Li/Ta co-substituted wurtzite GaN with cation-site fractions of 8.33% Li and 8.33% Ta, relaxed lattice parameters and positions (zero stress), one Ga40Li4Ta4N48 SQS, no configurational averaging / LDA (remark: the same calculation in r2SCAN+rVV10 missed its lab check) / high-frequency dielectric constant perpendicular to the c axis 6.19 / εzz^∞ (z ∥ c) 6.59
the reaction Ru(dmbd)(CO)3(g) + 3 HCHO(g) → Ru(s) + CH3CCH(g) + 3 C2H4(g) + 3 CO2(g), dmbd: 2,3-dimethylbutadiene / CCSD(T) with measured sublimation enthalpies / 298 K reaction enthalpy -0.27 eV
two-atom system of uncharged Ge and Y in free space, lowest-energy state found, zero impact parameter, as a function of c.m. collision energy / scalar-relativistic Hartree-Fock (remark: not checked against measurements) / r_min at 1000 eV 0.615 Å / r_min at 3000 eV 0.433 Å
monoclinic HfO2 (P21/c), Br on O's site, on the O site with 3 Hf neighbours at a mean 2.08 Å, net spin 1 μB at charge +2 and 0 μB at charge +1 / DD-r2SCAN (remark: it has rearranged away from the named sites; one charge is never the lowest (negative U)) / configuration coordinate displacement ΔQ for the +2/+1 transition 4.29 amu^½ Å / largest single-atom relaxation between charge states +2 and +1 0.31 Å
α-cristobalite SiO2(101) with 4.9 single silanols per nm², Hf atom (in C10H10ClHf; bonded to Cl and 10 C, and to O of the surface) of the adsorbed product of the step O-H* + HfCp2Cl2 → O-Hf(C5H5)2Cl* + HCl, coverage 0.61 per nm² / r2SCAN on r2SCAN+rVV10 geometries (remark: the product may have lower forms) / net Bader charge of the hafnium atom in the ground state 2.27 e / Hf Bader charge (core-hole state, incl. hole charge) 2.20 e / increase in the adsorbate's Bader electron population with the core hole (an overestimate of the charge transfer) 0.20
BN (F-43m), C on the B site, q = +1, no scattering by free electrons or holes / HSE06 (partly with r2SCAN force constants) + T-matrix and Boltzmann transport (remark: the same calculation in r2SCAN missed its lab check on dopants that give free carriers; the defect's scattering is probably a little low) / defect density required to reduce the lattice thermal conductivity by 10% at room temperature 1.9e+20 cm⁻³
low-density amorphous structure of InGaZnO4 at 5.53 grams per cubic centimetre, Ga atom (bonded to 4 O; 3.92 Å from the defect) at interstitial H (charge +1; as a hydroxyl; nearest metals Ga at 2.4 Å, Ga at 2.5 Å, In at 2.7 Å, Ga at 2.8 Å and In at 3.5 Å) / r2SCAN (remark: not checked against measurements; a learned potential made the glass; without the cell's charged background, about 0.2 eV higher per unit of positive charge; with the core hole its sign may differ) / initial-state Ga 1s core-level binding energy shift relative to the Ga average in the defect-free film -0.03 eV / Ga 1s BE shift (initial state only, same atom, defective minus pristine) 0.08 eV
peracetic acid oxidation of the Ge–Ge bond of the Ge model cluster GeH(GeH3)F–GeH3 in water, stepwise oxidation mechanism, 3 additional explicit waters, etchant concentration 1 mol/L / ωB97M-V/SMD//B3LYP-D4 (remark: this method missed its lab check; ωB97M-V's barriers for Ge and SiGe are far above those from measured etch rates) / ΔG‡ at 25 °C (maximum rise in G from the reactants or any prior minimum) 123.1 kJ mol⁻¹ / log10 k (Eyring, per bond, k in s⁻¹, 25 °C, 1 M etchant) -8.8 / dilute-limit log k at 25 °C (k = second-order Eyring rate constant per bond in M⁻¹ s⁻¹) -8.8
CoSi (P213), randomly placed Co atoms on Si sites, 6.2 per 100 lattice sites, or 12% of the Si sites, begun with parallel moments / PBEsol / site-averaged absolute magnetic moment 0.19 μB / largest absolute magnetic moment on any atom 1.65 μB
N on O's site with added F near the interface of amorphous SiO2 on amorphous InGaZnO4 (model 2), 6.4 Å into the amorphous InGaZnO4 from interface 1 / HSE06 (remark: one site in one model; shallow levels aren't counted; a nearby site is lower; a lower state of another sort isn't counted; includes a wider rearrangement of the stack; its depth differs with its charge) / preferred charge state for a Fermi level at the valence band top of amorphous InGaZnO4 4 e / stable charge q with the Fermi energy at the amorphous InGaZnO4 conduction-band edge -2 e
amorphous In-Zn oxide (In:Zn = 1:1), Zn atom (bonded to 4 O at 1.95 to 2.07 Å), defect-free, quenched sample 2 / LAK on r2SCAN geometries (remark: such values missed their lab check; a learned potential made the glass; the sign means little, as η is near 1) / ⁶⁷Zn C_Q 17.5 MHz
a 2-atom Ag cluster on bare cubic TaN(100), distorted, lowest form found, unreacted with the surface / RPBE (remark: the same calculation in r2SCAN+rVV10 missed its lab check; a soft, vacancy-free slab, unlike the real crystal) / binding energy per atom relative to isolated adatoms (positive = bound) 0.10 eV / detachment energy of one atom to an isolated adatom 0.20 eV / excess energy per atom relative to the bulk metal 0.60 eV / binding energy per atom relative to free atoms (positive = bound) 1.42 eV
(010) facet of YF3, reaction Y* + F* + SiI4(g) → YI* + SiFI3(g) at a top Y atom (originally bonded to 8 F), periodic surface cell, 1.66 nm² in area / rev-vdW-DF2//r2SCAN+rVV10 (remark: not checked against measurements) / reaction energy of ligand uptake -0.24 eV
In-Ga-Zn oxide (amorphous, 4:1:1 metal atomic ratio), In atom (bonded to 6 O; 3.94 Å from the defect) at interstitial H (charge -1; as H on metal; nearest metals Zn at 1.6 Å, In at 1.8 Å, In at 3.0 Å, Ga at 3.2 Å and In at 3.2 Å) / LAK on r2SCAN geometries (remark: such values missed their lab check, which had only other elements; a learned potential made the glass; usually not the lowest form at this charge) / indium-115 quadrupolar coupling C_Q 341 MHz
adatom of O on free-standing monolayer ZrNCl (β) / r2SCAN+rVV10 (remark: the same atoms are lower as another defect; not checked against measurements) / binding energy of the free neutral atom to the sheet (positive if bound) 1.46 eV
gas-phase reaction RhF2 → RhF + F / a collision-limit estimate on PBE0-D3(BJ) (remark: not checked against measurements; spin-orbit coupling is treated only roughly) / log10 k∞ (s⁻¹), upper bound, 200 °C -30.7 / log10 k∞ (s⁻¹), upper bound, 300 °C -22.4 / log10 k∞ (s⁻¹), upper bound, 400 °C -16.6